DFT results

[r2SCAN] O vacancy with added N near the amorphous HfO2/amorphous In2O3 interface, 2.4 Å into the amorphous In2O3 from interface 1 (remark: one site in one model; the glass itself may hold the carrier; includes a wider rearrangement of the stack; the same calculation in HSE06 missed its lab check): transition level above valence band of amorphous In2O3 (+5/+4) = 0.98 eV